DFT results

r2SCAN meta-GGA run on amorphous 2:2:1 indium-gallium-zinc oxide, Zn atom (bonded to 5 O at 1.96 to 2.23 Å), undefected host, quenched structure no. 2 (remark: such values missed their lab check; a learned potential made the glass) finished: nuclear quadrupole coupling constant C_Q of ⁶⁷Zn = 10.8 MHz, quadrupolar asymmetry = 0.36
r2SCAN meta-GGA run on C54 TiSi2(001) / about 10 Å of melt-quenched TaN / C54 TiSi2(001) junction, the lowest in energy of 3 small samples, listed from the bottom up, close-packed rows parallel, with a the shortest axis and c the longest (remark: a learned potential made the glass) finished: mean net Bader charge on interlayer N = -1.68 e, mean net Bader charge on interlayer Ta = 1.72 e
rev-vdW-DF2 run on MoO₂Br₂* → MoOBr₂* + O* on Mo(110) with 8.0 × 10¹⁴ O atoms/cm² present beforehand, simulation cell of 1.12 nm² in the surface plane (remark: this method missed its lab check on clean surfaces' barriers; the barrier may be far too high, as the path may not begin at the reactant's lowest pose; the saddle has no imaginary mode on a rigid slab; the layer rearranges into a higher form than its reference, and a lower one may exist) finished: E_TS − E(separately adsorbed products) = 0.43 eV, transition-state energy relative to the gas-phase reactant = -3.34 eV, E_TS(covered) − E_TS(clean), both relative to the gas phase = 1.74 eV
ωB97X-D3(BJ) run on gaseous Mo(CO)2(NO)⁻, singlet, anion of: dicarbonyl(nitrosyl)molybdenum finished: zero point energy (ZPE) = 0.620 eV, harmonic wavenumber of the lowest-frequency vibration = 38 cm-1, max. harmonic vib. freq. = 1942 cm-1
PBEsol on r²SCAN+rVV10 geometries run on (Sc, W) co-doped rutile TiO₂ with 2 Sc and 1 W on Ti sites in 8 formula units, lowest-energy atomic arrangement found, Imm2 after optimization at zero stress, referred to ideal rutile axes a ≤ b (remark: this method missed its lab check) finished: high-frequency dielectric constant along a = 6.30, high-frequency dielectric constant along b = 6.30, clamped-ion dielectric constant in the c direction = 7.25
transition-state theory on optB88-vdW//r²SCAN+rVV10 run on bare ruthenium(0001), (cyclopentadienyl)trimethoxohafnium adsorbed on a full inhibitor layer of aniline (bound by aniline → C6H6N* + ½ H2; 1.9 per nm²), less one molecule per cell,, in-plane cell area 1.57 nm², pressure of the gas 10 Pa (remark: not checked against measurements; with estimated vibrations) finished: log10 θ_eq of the intact molecule at 250 °C, neglecting reactions = -3.3
transition-state theory on HSE06-D3(BJ)//r²SCAN+rVV10 run on amorphous SiO₂ with 4.1×10¹⁴ OH/cm², reaction Mo(cht)(CO)3 → Mo(cht)(CO)2* + CO (Mo(cht)(CO)3 = tricarbonyl(cycloheptatriene)molybdenum) at a full inhibitor layer of trimethoxy(propyl)silane (bound by Si(nPr)(OMe)3 + H* → SiC5H13O2* + CH4O; 2.8 per nm²), less one molecule per cell,, in-plane cell area 1.45 nm², pressure of the gas 10 Pa (remark: not checked against measurements; one patch of a glass that a learned potential made; the slab has a lower form; with estimated vibrations) finished: Arrhenius-form activation energy for release of the gaseous product from the surface at 250 °C = 0.22 eV, log10(k_des/s⁻¹) of the gaseous product at 250 °C = 11.5
r2SCAN meta-GGA run on Ti segregant at the Σ11 (113)[1-10] STGB in fcc Rh, area per solute atom of 0.84 nm² (remark: this method missed its lab check) finished: segregation energy at the most stable site, relative to a substitutional site in bulk Rh (negative = favorable segregation) = -0.05 eV
PBEsol (partly with r²SCAN force constants) + T-matrix and Boltzmann transport run on wurtzite AlN, interstitial Cl (Clᵢ), charge +1, defect conc. 1E20 cm-3, w/o free-carrier scattering (remark: the same calculation in r2SCAN missed its lab check on dopants that give free carriers; the defect's scattering is probably a little low) finished: average phonon-defect scattering rate at 2 THz = 1.1 ns⁻¹, average phonon-defect scattering rate at 3 THz = 9.9 ns⁻¹, average phonon-defect scattering rate at 4 THz = 150 ns⁻¹, average phonon-defect scattering rate at 6 THz = 140 ns⁻¹, average phonon-defect scattering rate at 8 THz = 150 ns⁻¹, average phonon-defect scattering rate at 12 THz = 140 ns⁻¹
r2SCAN meta-GGA run on amorphous 1:4:1 indium-gallium-zinc oxide, Ga atom (bonded to 6 O; to 5 O without the defect; 3.71 Å from the defect) at an O vacancy (charge +2; the missing O was bonded to 1 In and 2 Ga; nearest metals Ga at 2.1 Å, Ga at 2.3 Å, Ga at 2.5 Å, In at 2.9 Å and Ga at 2.9 Å) (remark: not checked against measurements; a learned potential made the glass; without the cell's charged background, about 0.2 eV higher per unit of positive charge; with the core hole its sign may differ) finished: initial-state gallium 1s core-electron binding energy minus its mean value in the film without defects = 0.18 eV, Ga 1s binding energy shift without final-state effects, relative to the same atom in the absence of the defect = 0.14 eV
HSE06 (relaxed in HSE06) run on O-site F dopant in amorphous InGaZnO (In/Ga/Zn = 1/1/2), relative to half a molecule each of F₂ and O₂, electron chemical potential at the CBM, O site with original nearest neighbours Zn at 1.97, 2.07 Å and In at 2.13, 2.29 Å (remark: a learned potential made the glass; not checked against measurements; one site in one model) finished: charged-state formation energy (q = +1) = -0.87 eV
r²SCAN molecular dynamics run on GaAs [F-43m], recoiling As atom, bonded to 4 Ga, 144-atom cell at 0 K, kicked about 3° off [-1-1-1], 3° from pointing at a bonded neighbour, on a line that passes 0.1 Å from the Ga atom 2.5 Å ahead, one trajectory after a recoil of 10.9 eV finished: recoil atom displacement after 7.31 fs = 0.38 Å, recoil atom displacement after 9.56 fs = 0.49 Å, recoil atom displacement after 11.94 fs = 0.60 Å, recoil atom displacement after 17.64 fs = 0.80 Å, recoil atom displacement after 27.71 fs = 0.92 Å, recoil atom displacement after 40.23 fs = 0.83 Å
PBE0-D3(BJ)//ωB97X-D3(BJ) run on gas-phase dissociation SiH2(OMe)2 → SiH2(OMe) + OCH3 (remark: not checked against measurements) finished: bond strength (BDE, 0 K) = 4.72 eV
ωB97M-V//ωB97X-D3(BJ) run on gas-phase dissociation N2F4⁺ → NF2⁺ + NF2, parent molecule: tetrafluorohydrazine (remark: not checked against measurements) finished: dissociation energy D_0 = 0.98 eV
CCSD(T)//ωB97X-D3(BJ) run on gas-phase dissociation SiCl(NHMe) → SiCl + NHMe (remark: not checked against measurements) finished: bond strength (BDE, 0 K) = 4.31 eV
DFT (PBEsol) run on Pca2_1 ZrO₂:(Gd,Ti) with 12.5% Gd and 6.25% Ti on the cation sublattice and 3.12% charge-compensating V_O on the O sublattice, stress-free, Zr₂₆Gd₄Ti₂O₆₂ SQS supercell, one configuration (remark: the polar phase is strongly distorted) finished: ⟨ε^S⟩, static relative permittivity = 28.5, ε_aa(0) at fixed strain, a being the long axis = 23.8, constant-strain static dielectric constant, b-axis component = 29.9, ε_cc(0) at fixed strain, c being the polar axis = 31.6